DFT results

Crystal  Space group  Case  Functional  Remark  Result
amorphous Si40C44H60 (SiC:H, [H] = 42 at.%)  -  reaction Si-Si + H2 → Si-H + H-Si of one molecule with one Si-Si bond, at one 2.4 Å Si–Si bond selected for a low-lying TS, attacked centre linked to 3 C and 1 Si, leaving centre to 3 C and 1 Si with its back bonds at 96°, 101° and 118° to that bond  transition-state theory on r2SCAN+rVV10  not checked against measurements; the glass is a bond-switching model; other bonds change too; the highest of 2 saddles; no tunnelling or back reaction  log10 of the prefactor in s⁻¹ (including the zero-point term, 25 °C) 10.0; log10 of the rate constant in s⁻¹ (once the molecule is beside the bond, 400 °C) -5.8; log10 of the rate per bond in s⁻¹ (in equilibrium with the gas at 1 bar, 400 °C) -8.7; log10 of the prefactor in s⁻¹ (including the zero-point term, 400 °C) 9.7; log10 of the rate constant in s⁻¹ (once the molecule is beside the bond, 900 °C) 0.6; log10 of the rate per bond in s⁻¹ (in equilibrium with the gas at 1 bar, 900 °C) -2.3
hcp Ru (40-43)[1-210] symmetric tilt boundary  -  -  r2SCAN + Landauer transport  this method missed its lab check  specific resistance 0.679 fΩ m²; mean electron reflection probability 51.5 %; Landauer conductance per area 0.7580 ×10¹⁵ S/m²
hydroxylated α-Al2O3(0001), with 15.3 bridging OH per nm²  -  C atom (bonded to 3 H and B; one of 3 alike) of intact adsorbed BMe3, coverage 0.73 per nm²  HSE06 ΔSCF on r2SCAN+rVV10 geometries  not checked against measurements  core-level C 1s binding-energy shift (relative to C bonded to 3 H and B in gaseous BMe3) -2.01 eV
Ruddlesden-Popper phase Ca3Zr2O7  -  fully relaxed, space group Cmc2_1, axes of the ideal Ruddlesden-Popper cell with a ≤ b  PBEsol  not checked against measurements  mean polar displacement of Zr along a 0.045 Å; mean polar displacement of Zr along b 0.045 Å; mean polar displacement of Zr along c 0.000 Å; ionic polarization from formal charges 15.6 μC/cm²
amorphous In-Ga-Zn oxide (In:Ga:Zn = 1:3:2)  -  O atom (bonded to 1 In, 1 Ga and 2 Zn; to 1 In, 1 Ga and 1 Zn without the defect; 3.08 Å from the defect) at an O vacancy (charge 0; the missing O was bonded to 1 In and 2 Ga; nearest metals Ga at 1.5 Å, Ga at 1.6 Å, In at 2.7 Å, Zn at 3.3 Å and In at 3.5 Å)  HSE06 on r2SCAN geometries  such values missed their lab check; a learned potential made the glass  quadrupole coupling C_Q of ¹⁷O -3.04 MHz
Rh/Rh(111), single adatom at a B-type step with alternating Rh and Al edge atoms  -  -  transition-state theory on PBEsol  the same calculation in r2SCAN+rVV10 missed its lab check on barriers; the adatom is metastable, as it's lower once it enters or rearranges the surface; the added element's arrangement is assumed  rate per path of descending the step by a hop (25 °C) 0.0023 s⁻¹; rate per path of descending the step by a hop (100 °C) 2.4 s⁻¹; rate per path of descending the step by a hop (250 °C) 6500 s⁻¹; rate per path of descending the step by a hop (400 °C) 510000 s⁻¹
an adatom of H on free-standing monolayer h-BN  -  -  dielectric-dependent range-separated hybrid r2SCAN  such values missed their lab check  transition level above valence band (+1/0) 3.76 eV; transition level relative to the vacuum level (+1/0) -4.08 eV; transition level above valence band (0/-1) 4.18 eV; transition level relative to the vacuum level (0/-1) -3.67 eV
the gas-phase ion-pair formation e⁻ + Te(OMe)2 → Te(OMe)⁻ + OCH3⁺ (rearranged) + e⁻  -  -  B2GP-PLYP-D3(BJ)//ωB97X-D3(BJ)  not checked against measurements  thermochemical threshold energy at 0 K 7.72 eV
gas-phase protolysis WH2Cp2 + CH3OH → WH(CH3O)Cp2 + H2  -  -  ωB97M-V//ωB97X-D3(BJ)  this method missed its lab check on transition metals' reaction enthalpies  reaction enthalpy at 298 K 14.9 kJ/mol; Gibbs energy of reaction at 100 °C and 1 bar 33.4 kJ/mol; Gibbs energy of reaction at 200 °C and 1 bar 38.1 kJ/mol; Gibbs energy of reaction at 300 °C and 1 bar 42.5 kJ/mol; Gibbs energy of reaction at 400 °C and 1 bar 46.7 kJ/mol
amorphous gallium-zinc oxide (2:1 Ga:Zn)  -  metal with a share of the trapped electrons at interstitial H (charge -1; with two electrons trapped on metals)  r2SCAN ΔSCF  not checked against measurements; a learned potential made the glass; most sites include a lasting rearrangement of the glass; most sites are probably less stable than at charge +1  scatter (1σ) of the core-level Ga 2p binding-energy shift (over 7 sites where that is Ga) 0.23 eV
SiI2 adsorbed on Si-terminated PtSi(011) (axes b < a < c)  -  -  optB88-vdW//rev-vdW-DF2  the same calculation in rev-vdW-DF2 missed its lab check  adsorption energy (negative if bound) -2.32 eV; formation energy (against HI(g), SiH4(g) and H2(g)) -2.44 eV
clean Si(100)-p(2×2) buckled-dimer surface after addition of 3.4 H atoms per nm²  -  recoil ejection of SiH from the surface, SiH with 3 Si-Si bonds to the surface given a translational kick straight out along the normal, its Si starting 1.39 Å under the highest atom, in a 1.18 nm² cell at 0 K  r2SCAN molecular dynamics  not checked against measurements  outward kinetic energy left to the SiH once it has escaped (estimated after a recoil of 9.649 eV) 0.51 eV; outward kinetic energy left to the SiH once it has escaped (estimated after a recoil of 10.03 eV) 1.30 eV
vacuum-separated Hf0.5Zr0.5O2 (010) slab containing 6 cation layers and constructed from the monoclinic structure (space group P21/c)  -  Hf and Zr planes interleaved one by one, at the film's relaxed in-plane lattice constants, as-cut reference areas, both faces bare  r2SCAN+rVV10  not checked against measurements  surface energy (mean of both faces) 1.6 J/m2; energy relative to the bulk monoclinic (P21/c) phase 453.1 meV per cation; magnitude of the difference between its faces' vacuum levels 0.03 eV
diamond-cubic Ge  Fd-3m  vacancy of Ge next to interstitial F, at the measured lattice, charge -2, spin 1/2, about C1 symmetry, nucleus: Ge with 4 Ge at 2.45 to 2.46 Å, 2.46 Å from the atom with the most spin  PBEsol on HSE06 geometries  probably depends on the cell's size; sensitive to the k-mesh; the isotropic part lacks core polarization  isotropic ⁷³Ge hyperfine coupling a -11.0 MHz; axial ⁷³Ge hyperfine coupling b (A∥ = a + 2b) -1.34 MHz
gaseous isopropoxodimethylaluminium (AlMe2(OiPr))  -  O atom (bonded to C and Al), single molecule in vacuum  HSE06 ΔSCF on r2SCAN+rVV10 geometries  its lab check passed, but lacked some of these elements  core-level O 1s binding energy (from the vacuum level, calibrated to one measured line) 536.75 eV; core-level O 1s binding-energy shift (relative to O bonded to 2 H in gaseous H2O) -3.15 eV
amorphous In-Ga-Zn oxide (In:Ga:Zn = 2:1:1)  -  O atom (bonded to 2 In and 2 Ga; 2.60 Å from the defect) at an O vacancy (charge 0; the missing O was bonded to 2 Ga and 1 Zn; nearest metals Zn at 1.5 Å, Ga at 1.6 Å, Ga at 2.3 Å, Ga at 2.5 Å and Ga at 3.4 Å)  HSE06 on r2SCAN geometries  such values missed their lab check; a learned potential made the glass  quadrupole coupling C_Q of ¹⁷O -2.16 MHz
amorphous InGaZnO4 cooled from the melt at 270 K/ps  -  In atom (neighbours O at 2.03, 2.13, 2.14, 2.14 and 2.59 Å; nearest metal In at 3.15 Å; 5.29 Å from the defect) at an O vacancy holding one H (charge 0; as H on metal; the missing O was bonded to 2 In, 1 Ga and 1 Zn; nearest metals Ga at 1.8 Å, Zn at 1.8 Å, In at 2.3 Å, In at 3.5 Å and In at 3.6 Å)  LAK on r2SCAN geometries  a learned potential made the glass; this form is never the stable one in HSE06  net s spin on the atom (in its PAW sphere) 0.008 electrons; net p spin on the atom (in its PAW sphere) 0.012 electrons; net d spin on the atom (in its PAW sphere) 0.008 electrons
an isolated pair of neutral Y and Lu atoms  -  lowest electronic state found, head-on collision, by centre-of-mass energy  scalar-relativistic CCSD(T)  not checked against measurements  distance of closest approach (at 1 eV) 2.199 Å; distance of closest approach (at 3 eV) 2.001 Å; distance of closest approach (at 10 eV) 1.742 Å; distance of closest approach (at 30 eV) 1.471 Å; distance of closest approach (at 100 eV) 1.178 Å; distance of closest approach (at 300 eV) 0.932 Å
reaction Ir(Me-amd)(CO)2* + H* → Ir(CO)2* + HMe-amd* on Al/Ir-terminated IrAl(110)  -  HMe-amd: N,N'-dimethylacetamidine, Me-amd: N,N'-dimethylacetamidinate  r2SCAN+rVV10//rev-vdW-DF2  the same calculation in rev-vdW-DF2 missed its lab check; the saddle is only one stage's, and another may be higher; DFT didn't follow the whole path  activation barrier from the separately adsorbed reactants 1.11 eV
surface step MoO2(CH3)I* + H* → MoO2I* + CH4* on the (110) face of molybdenum  -  -  optB88-vdW//rev-vdW-DF2  this method puts whole depositions too far uphill; a bond is so stretched that an adsorbate may be little more than its pieces  reaction energy (each species adsorbed separately) 0.10 eV
thermal ALD of NiSi on Ni/Si-terminated NiSi(111) from Ni(iPr-amd)2, then SiH3Cl  -  doses: 10 Pa for 2 s then 100 Pa for 10 s, with 5 s purges, iPr-amd: N,N'-diisopropylacetamidinate  a mean-field microkinetic model on rev-vdW-DF2 (worse than guessing on published processes)  this model missed its lab check; growth from the precursor alone may be false; the precursor already loosens a ligand as it lands; the model has no sink for the precursor's carbon, so any that stays limits growth; some by-products' volatility is assumed; no growth of NiSi, with solid C favoured; that may be false, as this functional puts deposition too far uphill; not yet steady  net Ni growth per cycle (100 °C) 0.0062 atoms/nm²; net Si growth per cycle (100 °C) 0.014 atoms/nm²; net Ni growth per cycle (200 °C) 0.00 atoms/nm²; net Si growth per cycle (200 °C) 0.00 atoms/nm²; net Ni growth per cycle (300 °C) 0.00 atoms/nm²; net Si growth per cycle (300 °C) 0.0060 atoms/nm²
a free-standing (211) film of 5 cation layers cut from antipolar orthorhombic (Pbca) ZrO2  -  indexed on a 10.1 × 5.3 × 5.1 Å cell, with 4 H2O taken up on each face per 91 Å² cell  r2SCAN+rVV10  not checked against measurements; sensitive to the arrangement of H; the k-mesh can miss a band edge  electron affinity (from the bulk band edge, mean of both faces) 2.08 eV
the reactant complex of the gas-phase reaction Hf(MeCp)2(CH3)2 + HOSiH2OSiH2OH → Hf(OSiH2OSiH2OH)(MeCp)(CH3)2 + MeCpH  -  singlet; path: direct proton transfer from the second OH; second reactant: a molecular model of a pair of neighbouring silanols; surface modeled: silica; MeCpH: 1-methylcyclopentadiene  ωB97X-D3(BJ)  -  H-C Mayer bond order (bond that the reaction forms) 0.00; H-O distance (bond that the reaction forms) 2.18 Å; H-O Mayer bond order (bond that the reaction forms) 0.05
CH3N(ads) on CoSi2(111) with Si termination and a precoverage of 13.5 Si/nm²  -  slab cell with a surface area of 1.12 nm²  RPBE//rev-vdW-DF2  the same calculation in rev-vdW-DF2 missed its lab check on clean surfaces; the surface itself rearranges  formation energy (against CH4(g), NH3(g) and H2(g)) 1.11 eV; change in adsorption energy from the clean surface (positive if weaker) -0.65 eV
α-cristobalite SiO2(101) with 4.9 single silanols per nm²  -  gain peak (mostly the O-H stretch of weakly hydrogen-bonded OH bonded to Si) in the infrared difference spectrum (after less before, reacting groups only, field normal to the surface, 20 cm-1 line width) of the step Mo(CO)6 → Mo(CO)5* + CO, 1.6 nm² cell  r2SCAN+rVV10  not checked against measurements; the product may have lower forms  infrared intensity gained (per cell, as that of one line of the same height) 36 km/mol
OH-containing amorphous SiO2 (OH/Si molar ratio 1/6, cell composition Si36O75H6)  -  reaction Si-O + H2O → Si-OH + H-O of one molecule with one Si-O bond, single 1.63 Å bond picked for low TS energy, attacked Si 4-fold coordinated by O, leaving O 2-fold coordinated by Si, bond angle at that O 138°  transition-state theory on r2SCAN+rVV10  not checked against measurements; the glass is a bond-switching model; no tunnelling or back reaction  log10 of the prefactor in s⁻¹ (including the zero-point term, 25 °C) 12.9; log10 of the rate constant in s⁻¹ (once the molecule is beside the bond, 400 °C) 6.4; log10 of the rate per bond in s⁻¹ (in equilibrium with the gas at 1 bar, 400 °C) 2.7; log10 of the prefactor in s⁻¹ (including the zero-point term, 400 °C) 12.0; log10 of the rate constant in s⁻¹ (once the molecule is beside the bond, 900 °C) 8.5; log10 of the rate per bond in s⁻¹ (in equilibrium with the gas at 1 bar, 900 °C) 3.8
NO(ads) on freestanding ML-MoS2  -  non-dissociative adsorption, θ = 0.72 nm⁻²  rev-vdW-DF2//r2SCAN+rVV10  not checked against measurements  adsorption energy (negative if bound) -0.14 eV
O interstitial in amorphous In-Zn-O (In:Zn = 2:1)  -  at a site where it rests at charge 0 as a peroxide ion, with O bonded to Zn at 2.02 Å, In at 2.31 Å, and O bonded to In at 2.12 Å, Zn at 2.15 Å, Zn at 2.16 Å  HSE06 (relaxed in HSE06)  a learned potential made the glass; not checked against measurements, and a related check on crystals missed; one site in one model  transition level above valence band (0/-2) 1.38 eV
aluminium nitride  -  oxygen substitutional on nitrogen, charge 0, spin 1/2, about Cs symmetry, nucleus: Al with 4 N at 1.87 to 1.90 Å, 3.12 Å from the atom with the most spin, mean of 2 alike  DD-PBE0 on HSE06 geometries  this charge is never the stable one  quadrupole coupling eQVzz/h of ²⁷Al 2.11 MHz; net spin on the atom (in its Voronoi cell) 0.012 electrons
hydrogenated amorphous silicon nitride (SiN:H) with 20% H (modelled as Si44N62H26)  -  reaction Si-H + NH3 → Si-NH2 + H2 of one molecule with one Si-H bond, at one 1.48 Å bond picked as typical, with the attacked Si bonded to H at 1.48, N at 1.71, N at 1.75 and N at 1.75 Å, and the leaving H to 1 Si  transition-state theory on r2SCAN+rVV10  not checked against measurements; the glass is a bond-switching model; may be several orders of magnitude too high; the highest of 2 saddles; rough, as the saddle's unstable mode wasn't resolved; no tunnelling or back reaction  log10 of the rate constant in s⁻¹ (once the molecule is beside the bond, 25 °C) -21.5; log10 of the rate per bond in s⁻¹ (in equilibrium with the gas at 1 bar, 25 °C) -28.9
the gas-phase dissociative ionization e⁻ + CoCl2(OMe2) → CoCl2 + Me2O⁺ + 2 e⁻  -  -  B2GP-PLYP-D3(BJ)//ωB97X-D3(BJ)  not checked against measurements  thermochemical threshold energy at 0 K 10.76 eV
monoclinic hafnium(IV) oxide  P2_1/c  iron substitutional on hafnium, charge -1, spin 5/2, about C1 symmetry, nucleus: Hf with 7 O at 2.02 to 2.26 Å, 3.81 Å from the atom with the most spin  r2SCAN on HSE06 geometries  hardly checked against measurements for such a metal; the isotropic part lacks core polarization  isotropic ¹⁷⁷Hf hyperfine coupling a 4.96 MHz; axial ¹⁷⁷Hf hyperfine coupling b (A∥ = a + 2b) 0.35 MHz